Calculated properties

| Compound | Case | Theory | Remark | Result |
|---|---|---|---|---|
| wurtzite GaN containing 8.33 at.% gadolinium relative to total cations | zero stress, single Ga₄₄Gd₄N₄₈ SQS, monodomain state | DFT (r2SCAN) | not checked against measurements | elastic constant C11 316 GPa; elastic constant C12 131 GPa; elastic constant C13 105 GPa; elastic constant C33 332 GPa; elastic constant C44 86 GPa |
| polar orthorhombic (Pca21) HfO2 with Sn on 12.5% of the cation sites | stress-free, one quasi-random Hf28Sn4O64 cell, single domain, axis 1 the long one and 3 along the polarization as counted from fluorite | r2SCAN+rVV10 | not checked against measurements | elastic constant C11 335 GPa; elastic constant C22 405 GPa; elastic constant C33 390 GPa; elastic constant C23 124 GPa; elastic constant C13 81 GPa; elastic constant C12 131 GPa |
| polar orthorhombic (Pca21) ZrO2 with Cr on 18.8% of the cation sites and compensating vacancies on 4.69% of the O sites | stress-free, one quasi-random Zr26Cr6O61 cell, single domain, axis 1 the long one and 3 along the polarization as counted from fluorite | hybrid DFT (HSE06) | not checked against measurements; the polar phase is strongly distorted | elastic constant C11 234 GPa; elastic constant C22 357 GPa; elastic constant C33 329 GPa; elastic constant C23 110 GPa; elastic constant C13 59 GPa; elastic constant C12 100 GPa |
| wurtzite GaN containing 33.3 at.% yttrium relative to total cations | (0001)-oriented film at 0% biaxial strain, single Ga₃₂Y₁₆N₄₈ special quasirandom structure, monodomain | DFT (LDA) | not checked against measurements | elastic constant C11 238 GPa; elastic constant C12 132 GPa; elastic constant C13 123 GPa; elastic constant C33 214 GPa; elastic constant C44 61 GPa |
| polar orthorhombic (Pca21) Hf0.5Zr0.5O2 with Ce on 25% of the cation sites | stress-free, one quasi-random Hf12Zr12Ce8O64 cell, single domain, axis 1 the long one and 3 along the polarization as counted from fluorite | DFT-PBEsol | not checked against measurements | elastic constant C11 320 GPa; elastic constant C22 378 GPa; elastic constant C33 377 GPa; elastic constant C23 146 GPa; elastic constant C13 124 GPa; elastic constant C12 140 GPa |
| HfO₂:(In,Nb) in the polar Pca2₁ phase, on 6.25% and 6.25% of cation sites respectively | zero stress, single Hf₂₈In₂Nb₂O₆₄ SQS, single domain, axis 1 ∥ long axis, axis 3 ∥ P (fluorite reference) | r2SCAN+rVV10 | not checked against measurements | elastic constant C11 385 GPa; elastic constant C22 407 GPa; elastic constant C33 396 GPa; elastic constant C23 133 GPa; elastic constant C13 111 GPa; elastic constant C12 150 GPa |
| polar orthorhombic HfO₂ (space group 29) with cation-site La at 6.25% and compensating O vacancies on 1.56% of the O sublattice | single-domain (001) epitaxial film at +2% in-plane biaxial strain, single Hf₃₀La₂O₆₃ SQS, 1 ∥ long axis, 3 ∥ polarization defined relative to the fluorite phase | r2SCAN+rVV10 | not checked against measurements | elastic constant C11 228 GPa; elastic constant C22 348 GPa; elastic constant C33 341 GPa; elastic constant C23 105 GPa; elastic constant C13 65 GPa; elastic constant C12 70 GPa |
| wurtzite GaN containing 33.3 at.% indium relative to total cations | zero stress, single Ga₃₂In₁₆N₄₈ SQS, monodomain state | DFT-PBEsol | not checked against measurements | elastic constant C11 288 GPa; elastic constant C12 119 GPa; elastic constant C13 94 GPa; elastic constant C33 313 GPa; elastic constant C44 73 GPa |
| polar orthorhombic (Pca21) Hf0.5Zr0.5O2 with Gd on 3.12% of the cation sites, Ga on 3.12% of the cation sites and compensating vacancies on 1.56% of the O sites | stress-free, one quasi-random Hf15Zr15GdGaO63 cell, single domain, axis 1 the long one and 3 along the polarization as counted from fluorite | DFT (r2SCAN) | not checked against measurements | elastic constant C11 334 GPa; elastic constant C22 393 GPa; elastic constant C33 390 GPa; elastic constant C23 131 GPa; elastic constant C13 103 GPa; elastic constant C12 137 GPa |
| wurtzite AlN containing 41.7 at.% scandium relative to total cations | (0001)-oriented film at -1% biaxial strain, single Al₂₈Sc₂₀N₄₈ special quasirandom structure, monodomain | DFT (LDA) | not checked against measurements | elastic constant C11 302 GPa; elastic constant C12 165 GPa; elastic constant C13 148 GPa; elastic constant C33 163 GPa; elastic constant C44 97 GPa |
| Li and B co-doped wurtzite ZnO (4.17% and 4.17% of cation sites, respectively) | zero stress, single Zn₄₄Li₂B₂O₄₈ SQS, monodomain state | DFT-PBEsol | not checked against measurements | elastic constant C11 198 GPa; elastic constant C12 117 GPa; elastic constant C13 103 GPa; elastic constant C33 214 GPa; elastic constant C44 38 GPa |
| ZrO₂:(Lu,Nb) in the polar Pca2₁ phase, on 3.12% and 3.12% of cation sites respectively | zero stress, single Zr₃₀LuNbO₆₄ SQS, single domain, axis 1 ∥ long axis, axis 3 ∥ P (fluorite reference) | DFT (r2SCAN) | not checked against measurements | elastic constant C11 343 GPa; elastic constant C22 382 GPa; elastic constant C33 375 GPa; elastic constant C23 124 GPa; elastic constant C13 99 GPa; elastic constant C12 130 GPa |